Computed values

Ga2PN (space group P4/mmm) by DFT-HSE06 (remark: doubtful: the cell and its end members may not have kept one structure) => energy relative to the composition-weighted average of GaN and GaP in their Fm-3m forms 472.5 meV/atom